DFT results

We ran B2GP-PLYP-D3(BJ)//ωB97X-D3(BJ) on the gas-phase ion-pair formation e⁻ + MoCl5(OMe2) → MoCl4(OMe2)⁺ + Cl⁻ + e⁻ (remark: not checked against measurements) and found that its thermochemical threshold at 0 K is 6.42 eV.